1. Ru2Al3 intermetallic (I4/mmm), boron in an interstitial position (B_i), B2H6/H2 atmosphere at 1 bar per gas, in the absence of compound formation: r2SCAN (remark: not checked against measurements; beyond the dilute limit, so only a formal value) base-10 logarithm of the solid solubility of boron at 800 °C in atoms per matrix atom 0.3
2. ScAl intermetallic (Pm-3m), boron in an interstitial position (B_i), B2H6/H2 atmosphere at 1 bar per gas, in the absence of compound formation: PBEsol on rescaled r2SCAN geometries (remark: not checked against measurements) base-10 logarithm of the solid solubility of boron at 100 °C in atoms per matrix atom -7.8, base-10 logarithm of the solid solubility of boron at 400 °C in atoms per matrix atom -2.0